| Crystal | Symmetry | measured | Method | Remark | Calculated electronic band gap [eV] |
|---|---|---|---|---|---|
| silver zinc fluoride (Ag3Zn4F12) | #204 | - | HSE06 | - | 0.00 |
| rhombohedral La2NiMnO6 | #148 | La2NiMnO6 (phase not stated): band gap 1.08 eV (direct) | HSE06 | - | 2.71 |
| rubidium neodymium terbium sulfide (Rb3NdTb2S6) | #12 | - | HSE06 | 4f levels left out | 3.15 |
| Ba6As2SeS | #14 | - | HSE06 | - | 0.41 |
| CeGeOSe2 | #11 | - | HSE06 | - | 0.00 |
| Ca2Rh5SnB2 | P4/mbm | - | r2SCAN | - | 0.00 |
| Sc4BBr6 | Pbam | - | r2SCAN+rVV10 | - | 0.00 |
| Ba2SbO2SBr | #11 | - | HSE06 | - | 3.59 |
| potassium sodium cadmium oxide (KNaCdO2) | #12 | - | HSE06 | - | 2.17 |
| CuCoTiS4 | Imma | - | HSE06 | - | 0.14 |
| copper magnesium zinc fluoride (CuMgZnF6) | #102 | - | HSE06 | - | 4.48 |
| BaHo4Si5O17 | #11 | - | HSE06 | 4f levels left out | 6.62 |